Simulation summary

[r2SCAN+rVV10] Mg4LaGa3 (space group P4/mmm): mean density of states in a window of roughly ±0.4 eV centred on EF = 0.320 states/eV per atom
[r2SCAN meta-GGA] In₂Au₄Sb (space group No. 166) (remark: doubtful: it relaxed to a cell whose proportions differ from the given one's by over 8%; without LO-TO splitting): top zone-centre optical mode = 142 cm^-1
[SOGGA11] Hg₂Ge₂PAs₃ (space group No. 5): calculated gap between the highest occupied and lowest unoccupied levels = 0.037 eV
[HSE12s] ScLiF₄ (space group No. 88): calculated smallest direct gap = 9.677 eV
[mBEEF] (1 0 0) Mg₂C₃ surface (space group No. 12), 18.6 Å film: EA = 3.07 eV
[HISS] CaMgGe (space group P4/nmm): calculated widest DOS gap near the Fermi level EF = 0.730 eV, calculated gap between the highest occupied and lowest unoccupied levels = 0.730 eV
[PET-OMat-S (machine-learned potential)] Ca3Ag2Zn7 (space group C2/m), neutral Ca-on-Ag antisite, 36-atom cell, from the pure elements: defect formation enthalpy ΔHf = 0.66 eV
[DFT (PBEsol)] GaAl₅P₂As₄ (space group No. 5): incompressibility = 93 GPa